Simulation summary

| Crystal | Case | Theory | Remark | ZPE correction to Ea [eV] | Change in the calculated reaction energy on including ZPE [eV] |
|---|---|---|---|---|---|
| Si0.5Ge0.5(001)-(2×1) at the Si in-plane lattice parameter (ε = −2.0%), otherwise clean | reaction GeH2* → GeH* + H* (decomposition of an adsorbed fragment; the group's H moves to a surface Si atom that is two bonds from its site) bridging the two atoms of one dimer (Si and Si), 2.36 nm² cell | r2SCAN+rVV10 | one random arrangement of the alloy | -0.11 | 0.00 |
| Mo(110) clean surface | reaction Et* → CH2=CH2* + H* (ligand's decomposition on a metal; following C2H6 → Et* + H), 1.12 nm² cell | r2SCAN+rVV10 | - | -0.13 | -0.11 |